With Slack's formula on r2SCAN's elastic constants, we obtain for monoclinic Tl<sub>2</sub>HfO<sub>3</sub> (P2<sub>1</sub>/m) a lattice thermal conductivity at 300 K by Slack's formula of 0.7 W/(m K). With Slack's formula on r2SCAN+rVV10's elastic constants, we obtain for monoclinic AcI<sub>3</sub> (actinium triiodide) (P2<sub>1</sub>/m) a lattice thermal conductivity at 300 K by Slack's formula of 0.4 W/(m K). With Slack's formula on r2SCAN's elastic constants, we obtain for triclinic Ba<sub>24</sub>AuZr<sub>5</sub>O<sub>36</sub> (P-1) a lattice thermal conductivity at 300 K by Slack's formula of 1.1 W/(m K). Calculations on triclinic Ag<sub>16</sub>In<sub>16</sub>PSe<sub>15</sub>S<sub>15</sub>At (P1) with Slack's formula on r2SCAN's elastic constants yield a lattice thermal conductivity at 300 K by Slack's formula of 0.2 W/(m K).